DFT results

[r²SCAN] kesterite Cu2BeSnSe4: volume per atom = 21.5 Å³ per atom
[r²SCAN+rVV10] CdIn4P4Se (R3m, rhombohedral), temp. 300 K: upper cut-off frequency enclosing 50% of the integrated spectral thermal conductivity κ(ω) = 52 cm-1, upper cut-off frequency enclosing 90% of the integrated spectral thermal conductivity κ(ω) = 88 cm-1